Q: What does r2SCAN+U give for Ce5Nb2O12 (cerium niobium oxide) in C2/m?
A: The cerium 5d occupation number per atom is 1.1, the cerium 5d band centre (filled states only, valence band top at zero) is -4.90 eV, the cerium 4f occupation number per atom is 1.2, the cerium 4f band centre (filled states only, valence band top at zero) is -0.50 eV, the niobium 4d occupation number per atom is 2.7 and the niobium 4d band centre (filled states only, valence band top at zero) is -5.82 eV.

Task: estimate the DFT (r2SCAN) result for Ba2Ta6O15(SeO3)2 in C2/m.
Answer: mean Ba Bader volume 24.0 Å^3, mean Ta Bader volume 9.3 Å^3, mean Se Bader volume 14.3 Å^3 and mean O Bader volume 14.8 Å^3

Q: What does hybrid DFT (HSE06) give for SrBiBS4 in P21/m?
A: The computed E_gap is 2.42 eV.

Task: estimate the r2SCAN+rVV10 result for Cs3Pb2Br7 in I4/mmm.
Answer: mean atoms-in-molecules (AIM) charge on Cs 0.88 e, mean atoms-in-molecules (AIM) charge on Pb 1.17 e and mean atoms-in-molecules (AIM) charge on Br -0.71 e

Q: What does DFT (r2SCAN) give for BaMg2AgAu4 in R-3m?
A: The zz component of the Ba electric-field-gradient tensor in its principal axis system is -6.90 ×10²¹ V/m², the (V_xx − V_yy)/V_zz at the Ba site is 0.00, the Ba NQCC (absolute value) is 39.4 MHz, the highest-frequency Ba NQR line is 19.7 MHz, the zz component of the Mg electric-field-gradient tensor in its principal axis system is 1.66 ×10²¹ V/m² and the (V_xx − V_yy)/V_zz at the Mg site is 0.00.

Q: What does DFT (r2SCAN) give for Cs2Co3S4 in P63/mmc?
A: The magnetization M is 0.00 μB/atom.

Task: estimate the r2SCAN+rVV10 result for Sr4AlP4 (strontium aluminum phosphide) in P42/nmc.
Answer: rigidity modulus 26.3 GPa, Young's modulus of elasticity 67.3 GPa, negative ratio of transverse to axial strain 0.28, ρ_calc 3.41 g/cc, bulk modulus under hydrostatic loading 51.5 GPa and Ranganathan–Ostoja-Starzewski anisotropy index 0.34

Task: estimate the DFT (r2SCAN) result for Y3Ir2Al9 in Immm.
Answer: real part ε_1 of the complex permittivity for 633 nm light -2.0 and imaginary permittivity ε″ at 633 nm 25

Q: What does DFT (r2SCAN) give for Mg15Al in P-6m2?
A: The bulk elastic modulus is 42 GPa.

Q: What does DFT (r2SCAN) give for Dy3GaS6 in Cmc21?
A: The electron density-of-states effective mass is 1.7 m_e, the conduction-band effective DOS at 300 K is 5.7e+19 per cm³, the spacing of the two lowest CBs is 0.00 eV, the hole effective mass is 0.80 m_e, the effective hole mass for density of states calculations is 1.5 m_e and the valence band effective density of states N_v at 300 K is 4.6e+19 per cm³.

Task: estimate the DFT (r2SCAN) result for Mg8SnBi2 intermetallic in C2/m.
Answer: bulk elastic modulus 40 GPa

Q: What does DFT (r2SCAN) give for 121Sb Mössbauer spectroscopy of Sr2Pd6GeSb in C2/m?
A: The δ_IS (Sb, rel. to InSb) is 2.23 mm/s, the eQV_zz(Sb) is -4.26 mm/s, the zz component of the Sb electric-field-gradient tensor in its principal axis system is 9.72 ×10²¹ V/m² and the (V_xx − V_yy)/V_zz at the Sb site is 0.25.

Task: estimate the DFT (r2SCAN) result for Sr2Pt4SnSb3 (strontium platinum tin antimonide) in P-4m2.
Answer: atomic volume 23.2 Å^3/atom

Task: estimate the DFT (r2SCAN) result for La2Pd3AuSn4 in P-4m2.
Answer: first-neighbor distance r(Pd–Sn) 2.61 angstrom, first-neighbor distance r(Au–Sn) 2.72 angstrom and first-neighbor distance r(La–Sn) 3.48 angstrom

Task: estimate the DFT (r2SCAN) result for SrAgAl2 intermetallic in R3m.
Answer: mean atoms-in-molecules (AIM) charge on Sr 1.36 e, mean atoms-in-molecules (AIM) charge on Ag -1.93 e and mean atoms-in-molecules (AIM) charge on Al 0.28 e

Q: What does r2SCAN+rVV10 give for Cs2CrPu2S6 (cesium chromium plutonium sulfide) in C2/m?
A: The first-neighbor distance r(Cr–S) is 2.48 angstrom, the first-neighbor distance r(Pu–S) is 2.71 angstrom and the first-neighbor distance r(Cs–S) is 3.44 angstrom.